DFT results

Formula & Symmetry & Method & Remark & Alloy formation enthalpy from the I4/mmm parent compounds Ru₂Al₃ and Ru₂Ge₃ [meV atom⁻¹] \\
\hline
orthorhombic Ru₄AlGe₅ & Amm2 & r2SCAN meta-GGA & doubtful: the cell and its end members may not have kept one structure & -3.120 \\